crystal; symmetry; system; functional; remark; result
Ge1 Ni1 Ru1 Si1; P4mm, No. 99; at the lattice parameters of RuPtGeSi; PBE; -; "density of states within about 0.2 eV of the Fermi level 0.405 states/eV per atom; mean Fermi velocity 3.343 10⁵ m/s"
δ2-molybdenum mononitride; -; +2.25% [1-100]/[11-20] shear strain; PW91; -; "density of states within about 0.2 eV of the Fermi level 0.496 states/eV per atom; mean Fermi velocity 6.720 10⁵ m/s; energy relative to the unstrained cell 3.155 meV/atom; shear stress 4.387 GPa"
Cr1 K1 La1 O3; Imm2, No. 44; -; PBEsol; not the ground state; "density of states within about 0.2 eV of the Fermi level 0.389 states/eV per atom; spin polarisation near the Fermi level 60.40 %; largest spin moment on one atom 2.190 μB"
Hf1 N3 Ti1 V1; P3m1, No. 156; under 16 GPa; LDA; -; density of states within about 0.2 eV of the Fermi level 0.472 states/eV per atom
C15 lanthanum dialuminide; -; under 3 GPa; LDA; -; density of states within about 0.2 eV of the Fermi level 0.614 states/eV per atom
Au1 Bi1 Cu2; F-43m, No. 216; -; WC; -; "density of states within about 0.2 eV of the Fermi level 0.471 states/eV per atom; mean Fermi velocity 7.333 10⁵ m/s"
Mo1 Ta1 Te4; -; two-dimensional (2D) nanosheet; r2SCAN; -; density of states within about 0.2 eV of the Fermi level 0.621 states/eV per atom
Pd4SiGe3; Pm; at 5 GPa; TPSS; -; density of states within about 0.2 eV of the Fermi level 0.246 states/eV per atom
Nb1 W7; Cmmm, No. 65; -; optB88-vdW; -; density of states within about 0.2 eV of the Fermi level 0.429 states/eV per atom
C2 N3 Nb2 Ti3; Imm2, No. 44; -2.25% biaxial strain parallel to (001); LAK; -; density of states within about 0.2 eV of the Fermi level 0.388 states/eV per atom
ZrNbN2; P-6m2; +0.5% biaxial strain in the (0001) plane; PBE; -; "density of states within about 0.2 eV of the Fermi level 0.400 states/eV per atom; mean Fermi velocity 4.205 10⁵ m/s"
Al4 Co1 Ni2 Ti1; Pm, No. 6; at the lattice parameters of TiCoNi2Si4; rSCAN; -; density of states within about 0.2 eV of the Fermi level 0.536 states/eV per atom